Simulation summary

| formula | symmetry | case | theory | average volume per atom [Å^3/atom] |
|---|---|---|---|---|
| tetragonal O4 Ti1 V1 | I-4m2 | (110)-plane biaxial strain: +2.25% | PBEsol | 11.2 |